Computed values

Ta₆ZrC₃S₆ in C2/m, no. 12 by DFT-r2SCAN => CIELAB lightness L* 67, CIE 1976 a* coordinate 1, b* (CIELAB color) 6, C* 7
La₂ZnGa intermetallic in P4/mmm, no. 123 by DFT-r2SCAN (remark: metallic, and in good metals electrons carry most of the heat) => Pugh's ratio B/G 1.98, vl 3.64 km s⁻¹, transverse elastic wave velocity vt 2.00 km s⁻¹, average elastic wave velocity vm 2.23 km s⁻¹, ΘD 222 K, minimum lattice thermal conductivity 0.48 W/m·K
Cs4RbF5 in I4/m by r2SCAN + SOC => energy separation of the spin-split valence bands 0.00 meV, valence-band spin-splitting strength αv 0.00 eV Å, conduction-band spin splitting 0.00 meV, spin-splitting coefficient α for conduction electrons 0.00 eV Å
YTaAl intermetallic in P4/nmm, no. 129 by DFT-r2SCAN => (ρλ)_max (worst transport axis) 82.2 ×10⁻¹⁶ Ω m²
La2RhCu3Sn4 in P-4m2 by DFT-r2SCAN => plasma frequency 4.07 eV, rms electron group velocity at EF 5.43 ×10⁵ m/s, ρ0 × λ 16.9 ×10⁻¹⁶ Ω m², lowest Drude plasma frequency 3.22 eV, largest intraband plasma frequency 4.44 eV, ρλ along the most favorable axis 14.4 ×10⁻¹⁶ Ω m²
niobium palladium boride (NbPdB) in Cmcm, no. 63 by DFT-r2SCAN => E_form -0.7 eV/atom
LuRhIn5 in P4/mmm by DFT-r2SCAN => E_form -0.5 eV/atom
C₇H₈O₃ in P-1, no. 2 by r2SCAN + SOC => energy separation of the spin-split valence bands 0.00 meV, valence-band spin-splitting strength αv 0.00 eV Å, conduction-band spin splitting 0.00 meV, spin-splitting coefficient α for conduction electrons 0.00 eV Å
HfTiAgAu in P4mm by DFT-r2SCAN => net magnetic moment μ 0.0 μB/atom
SiBiP in Cc, no. 9 by r2SCAN+rVV10 => elastic tensor component C46 -16.5 GPa
yttrium cobalt tin carbide (YCo₂SnC) in Cmcm, no. 63 by DFT-r2SCAN => N(EF) including spin-orbit coupling 0.45 per eV per atom
WNi₂Pt₂ intermetallic in C2/m, no. 12 by DFT-r2SCAN => K0 277 GPa
ReAg₃I₂Cl₆ in C2/m, no. 12 by r2SCAN+rVV10 => volume magnetization μ0M 0.076 T, spin polarisation P(EF) 100 %
AlGaCdSe₃S in P1, no. 1 by r2SCAN+rVV10 shifted to the HSE06 gap => photon energy at which the direct absorption coefficient reaches 1 μm⁻¹ 3.09 eV, calculated energy difference ΔE (absorption onset minus band gap) 0.06 eV, photon energy at which the direct absorption coefficient reaches 10 μm⁻¹ 3.91 eV, direct contribution to the absorption coefficient at 589 nm 0.00 per μm, maximum theoretical PV efficiency for a 0.5-micrometer-thick absorber (direct absorption only) 3.6 %
V4O7F5 in P1 by r2SCAN+U => average QTAIM charge of V 2.38 e, average QTAIM charge of O -0.87 e, average QTAIM charge of F -0.70 e
rubidium indium oxide (RbInO) in C2/m, no. 12 by r2SCAN+rVV10 => energy offset between the first and second valence bands 0.75 eV
silver lead plutonium chloride (AgPbPuCl₆) in P4₂nm, no. 102 by r2SCAN+rVV10 => energy separation to the next valence band of the same spin 0.00 eV, absolute VBM↑–VBM↓ separation 1.05 eV
Cu₂Au₆Zn intermetallic in P4₂/mnm, no. 136 by DFT-r2SCAN => Cu 3d partial density of states at the Fermi level per eV per Cu atom 0.13, Au 5d partial density of states at the Fermi level per eV per Au atom 0.092, Zn 3d partial density of states at the Fermi level per eV per Zn atom 0.006
C18H12Cl2N2O4 in P-1 by r2SCAN+rVV10 => ΔE_hull 308 meV atom⁻¹, cohesion energy 5.20 eV/atom, D_calc 1.75 g/cc
C₁₁H₉Cl₂N₃O in P-1, no. 2 by r2SCAN+rVV10 => mean atoms-in-molecules (AIM) basin volume for C 9.1 Å3, mean atoms-in-molecules (AIM) basin volume for H 6.6 Å3, mean atoms-in-molecules (AIM) basin volume for O 18.8 Å3, mean atoms-in-molecules (AIM) basin volume for N 13.4 Å3, mean atoms-in-molecules (AIM) basin volume for Cl 30.1 Å3
La₂Al₃ intermetallic in Fdd2, no. 43 by DFT-r2SCAN => absorption cross section per unit volume of a small sphere in water from 400 to 700 nm 16 μm²/μm³, absorption cross section per unit volume of a small sphere in water from 700 to 1350 nm 4.4 μm²/μm³
potassium indium gallium bromide (KInGa₂Br₈) in P-3, no. 147 by r2SCAN+rVV10 => energy offset between the first and second valence bands 0.91 eV
strontium platinum silver silicide (Sr₂Pt₃AgSi₄) in P-4m2, no. 115 by DFT-r2SCAN => ε2^inter(0.5 eV) 78, ε2^inter(0.75 eV) 54, ε2^inter(1 eV) 35, ε2^inter(1.25 eV) 25, ε2^inter(1.5 eV) 20, ε2^inter(2 eV) 12
Y₂Pt₂Ga intermetallic in C2/c, no. 15 by DFT-r2SCAN => elastic tensor component C44 36.6 GPa, elastic tensor component C55 41.6 GPa, elastic tensor component C66 52.2 GPa, elastic tensor component C15 -14.2 GPa, elastic tensor component C25 10.3 GPa, elastic tensor component C35 -9.9 GPa